When a neutral Te vacancy defect (site 4 of 6) in CdHg5Te6 (P3m1) (36 atoms/cell) is calculated with DFT (r2SCAN), the average outward displacement of the defect's nearest neighbors is -0.132 Å and the maximum host-atom displacement is 2.467 Å.

We ran DFT (r2SCAN) on neutral antisite Ga on the Pd sublattice in Sc2Pd2Ga (Immm) (30 atoms/cell) and found that its average outward displacement of the defect's nearest neighbors is 0.007 Å and its maximum host-atom displacement is 0.063 Å.

We ran DFT (r2SCAN) on a neutral Ag vacancy defect in Ag2PbMnCl6 (R-3) (30 atoms/cell) and found that its average outward displacement of the defect's nearest neighbors is 0.074 Å and its maximum host-atom displacement is 0.231 Å.

We ran DFT (r2SCAN) on a neutral vanadium vacancy defect (next to 6 C) in Ti3V3C5N (P4/mmm) (48 atoms/cell) (remark: doubtful) and found that its average outward displacement of the defect's nearest neighbors is 0.080 Å and its maximum host-atom displacement is 0.132 Å.